Computed values

SiH3Cl* → SiH3* + Cl* on F-precovered, Si-terminated tetragonal WSi2(112) (16.9 F/nm²), slab cell with a surface area of 1.24 nm²; RPBE//rev-vdW-DF2 (remark: the layer has a lower arrangement that the search missed; the surface itself rearranges; the layer rearranges into a higher form than its reference, and a lower one may exist; may include a further rebuilding of the surface; it binds differently on the clean surface); energy of the transition state less that on the clean surface, both relative to the gas: 4.74 eV
V_O–S complex near the a-Al2O3/a-InGaZnO4 interface, 0.6 Å into the a-Al2O3 from interface 1; DFT-HSE06 (remark: one site in one model; its depth differs with its charge; this method missed its lab check); isotropic S-33 hyperfine coupling of the atom with the most spin (charge state +5): 16.7 MHz
rhombohedral yttrium oxyfluoride, Pt_Y; r²SCAN with HSE06 band edges (remark: such peaks were too low in GaN); emission peak if radiative (hole capture at charge -3): 2.81 eV
amorphous In-Zn mixed oxide with a molar In-to-Zn ratio of 2:1, H atom (neighbours In at 1.97 Å (which has 5 O), In at 2.07 Å (4 O), In at 2.24 Å (3 O); nearest O at 2.53 and 2.64 Å) at an O vacancy holding one H (charge -1; as H on metal; the missing O was bonded to 3 In; nearest metals In at 1.7 Å, In at 2.3 Å, In at 2.5 Å, In at 3.0 Å and In at 3.0 Å); HSE06 on r²SCAN geometries (remark: such values missed their lab check, which had only other elements; a learned potential made the glass; the structure isn't a minimum in HSE06; it may ionize in a larger cell; metals trap two of the electrons, and in HSE06 such forms are almost never as stable as charge +1; the sign means little, as η is near 1); quadrupole coupling C_Q of ²H: 0.027 MHz; field-gradient asymmetry η: 0.94
non-crystalline In–Ga–Zn oxide with [In]:[Ga]:[Zn] = 1:4:1, O atom (bonded to 1 In and 2 Ga; 2.71 Å from the defect) at an O vacancy (charge +2; the missing O was bonded to 1 In and 2 Ga; nearest metals Ga at 2.6 Å, In at 2.6 Å, Ga at 2.8 Å, Ga at 3.0 Å and Ga at 3.2 Å); DFT-r2SCAN (remark: such values missed their lab check; a learned potential made the glass); quadrupole coupling C_Q of ¹⁷O: 5.91 MHz; field-gradient asymmetry η: 0.16
Si-substituted Hf0.25Zr0.75O2 (monoclinic, P21/c) with a Si cation fraction of 6.25%, zero external stress, random alloy modelled by one Zr23Hf7Si2O64 SQS; r²SCAN+rVV10 (remark: not checked against measurements); shortest edge of the pseudocubic cell: 5.129 Å; middle edge of the pseudocubic cell: 5.161 Å; longest edge of the pseudocubic cell: 5.357 Å
amorphous In-Ga mixed oxide with a molar In-to-Ga ratio of 3:1, In atom (bonded to 4 O; 3.94 Å from the defect) at an O vacancy with one H 3.2 Å away (charge -1; as H on metal; the missing O was bonded to 4 In; the metals nearest to the vacant site are In at 1.8 Å, In at 1.8 Å, In at 2.4 Å, In at 3.8 Å and In at 3.8 Å); DFT-r2SCAN (remark: such values missed their lab check, which had only other elements; a learned potential made the glass; metals trap two of the electrons, and in HSE06 such forms are almost never as stable as charge +1); quadrupole coupling C_Q of ¹¹⁵In: -182 MHz; field-gradient asymmetry η: 0.66
the second transition state in the aqueous cleavage of the Y-O bond of Y(OH)2(H2O)-OY(OH)2(H2O) (a cluster model of Y2O3) by F⁻, 3 further explicit waters, etchant at 1 mol/L, a path on which the metal first binds the new group; at this point: Y-O breaks and H transfer; B3LYP-D4/C-PCM; Y-O distance (bond to the leaving group): 2.703 Å; magnitude of the imaginary frequency: 738 cm-1